Computed values

formula & symmetry & system & theory & remark & result \\
\hline
In₆PAs₂Sb₃ & #8 & biaxially strained by +1% in the (100) plane & r2SCAN+rVV10 & - & density of states within about 0.4 eV of the Fermi level 0.406 states/eV per atom \\
Al₃S₄ & #227 & - & LAK & - & density of states within about 0.4 eV of the Fermi level 0.225 states/eV per atom \\
FeCoO₂ & #164 & - & DFT-PBE & - & density of states within about 0.4 eV of the Fermi level 0.988 states/eV per atom; spin polarisation near the Fermi level -75.75 %; largest spin moment on one atom 3.453 μB \\
TiAlNb₅Ru₇ & #38 & uniaxial strain ∥ [010]: +2% & DFT-PBE & doubtful: the average over energy may be far from the value at the Fermi level itself, and can even change the other way & density of states within about 0.4 eV of the Fermi level 0.766 states/eV per atom \\
ZnMnTe₂ & #47 & - & DFT-PBE & - & density of states within about 0.4 eV of the Fermi level 0.289 states/eV per atom; largest spin moment on one atom 4.000 μB \\
K₄CrPtF₁₂ & #166 & biaxially strained by +1% in the (0001) plane & DFT (r2SCAN) & doubtful & density of states within about 0.4 eV of the Fermi level 0.208 states/eV per atom; spin polarisation near the Fermi level 89.91 % \\
MoSn4S10 & P-3m1 & at 4 GPa & vdW-DF-cx & doubtful: the average over energy may be far from the value at the Fermi level itself, and can even change the other way & density of states within about 0.4 eV of the Fermi level 0.188 states/eV per atom \\
PbSi₂Ge₃ & #8 & constrained to the SnSi₂Ge₃ lattice & RPBE & - & density of states within about 0.4 eV of the Fermi level 0.077 states/eV per atom \\